Computed values

crystal & space group & system & theory & distance of the N vacancy's deepest level from a band edge, by DD-RSH-CAM [eV] & defect's donor level by DD-RSH-CAM, below the conduction-band bottom [eV] \\
\hline
Bi3Sr5N & I4/mcm & point defect Va_N & the study of a defect in DD-RSH-CAM (in r2SCAN+rVV10's lattice) & 0.41 & 0.23 \\